S in place of Co at the CoSi(001) (B20)/Ta(110) (bcc) coincidence interface, most stable solute site, one solute atom every 1.15 nm², 6:15 match of surface cells, rotated 1°, Ta strained 2.7% and -3.2% in-plane | r²SCAN (remark: an idealized interface, with no sites tried inside the Ta; r2SCAN probably overstates its magnetism; a lower, rearranged form isn't counted; the host has moments that may be an artifact; the interface was relaxed in a higher electronic state) | shortest S–Co interatomic distance involving the solute 2.17 Å | shortest S–Ta interatomic distance involving the solute 2.36 Å | shortest S–Si interatomic distance involving the solute 2.54 Å | Bader charge of the S solute -1.27 e | Voronoi volume of the S solute 13.8 Å^3
amorphous InZnO_x (In/Zn = 5/1), In atom (bonded to 5 O; 3.28 Å from the defect) at interstitial H (charge -1; as H on metal; nearest metals In at 1.8 Å, In at 2.2 Å, In at 2.8 Å, In at 3.0 Å and In at 3.3 Å) | r²SCAN (remark: not checked against measurements; a learned potential made the glass; the structure isn't a minimum in HSE06; usually not the lowest form at this charge; without the cell's charged background, about 0.2 eV higher per unit of positive charge; with the core hole its sign may differ) | In 1s binding energy shift without final-state effects, relative to the In average in the defect-free film -0.03 eV | initial-state In 1s core-level shift (CLS) from the same atom's binding energy in the pristine structure 0.09 eV
the first transition state in the aqueous cleavage of the Si-O bond of Si(OSiH3)(OH)2-OH (a cluster model of SiO2) by HF2⁻ with NH4⁺, 3 further explicit waters, etchant at 1 mol/L, its parts already together, associative path; at this point: Si-F forms and H transfer | ωB97M-V/SMD//B3LYP-D4 | Wiberg bond index (WBI) for the Si-O bond to the departing group 0.70 | intrinsic atomic orbital partial charge on the central silicon atom 1.91 e | IAO-derived partial atomic charge on the O being displaced -0.88 e | WBI(Si–F, forming) 0.20
W(110) with O occupying threefold hollows at half-monolayer coverage, (2×1), band of the antisymmetric deformation of CH3 bonded to N (mixed with the umbrella of CH3 bonded to N; 4 modes per cell) at the reacting site after the step SiMe3(NMe2) → SiMe3* + NMe2*, computational cell 1.1 nm² in area | PBEsol (remark: not checked against measurements; the product may have lower forms) | IR intensity per cell with the field normal to the surface 1.9 km/mol
monoclinic HfO₂(1̄11) fluorinated to 18.3 F atoms/nm², surface Hf atom (bonded to 4 F and 4 O; 2.2 Å below the adsorbate-free surface's top heavy atom) beside intact adsorbed PH3, surface coverage 0.76 nm⁻² | r2SCAN ΔSCF on r2SCAN+rVV10 geometries (remark: its lab check passed, but had no case like this; the surface is metastable, as it has a lower form; a bond of the surface opens; less sure for a transition metal in a compound) | Hf 4f7/2 core-level shift with respect to the substrate line 1.01 eV | initial-state Hf 4f7/2 chemical shift referenced to the substrate signal 0.70 eV | final-state (screening) contribution to the Hf 4f7/2 binding energy shift from the substrate line 0.31 eV
β-Si3N4(0001) with 6.0 OH and 6.0 NH per nm², after replacing 2.0 OH per nm² by Br, 1.50 nm² cell | rev-vdW-DF2//r2SCAN+rVV10 (remark: the starting surface has a lower form) | modification-induced vacuum level shift, measured against the potential deep inside the slab -0.14 eV
F-43m CdTe containing 4.5×10²⁰ cm⁻³ of I_Te defects (3.12% of Te sites), periodic impurities in the neutral charge state, lattice vectors from r2SCAN+rVV10 before doping | r²SCAN (remark: the same calculation in HSE06 missed its lab check) | spin–orbit coupling (SOC) correction to the optical mass for rigid-band filling of the pure host to the same electron density 0.0 %
gaseous WF5(NiPr2), name: (diisopropylamido)pentafluorotungsten | binary-encounter-Bethe (BEB) theory on Hartree-Fock orbitals with an ωB97M-V threshold (remark: not checked against measurements) | k_iz (Maxwellian, T_e = 2 eV) 1.8e-16 m³/s | k_iz (Maxwellian, T_e = 3 eV) 1.9e-15 m³/s | k_iz (Maxwellian, T_e = 5 eV) 1.7e-14 m³/s | k_iz (Maxwellian, T_e = 10 eV) 1.2e-13 m³/s